MgAl2O4 in Cmcm, P substituting for Mg, 1 in 10 by r²SCAN+D3(BJ)-ATM → calculated gap between filled and empty levels 2.065 eV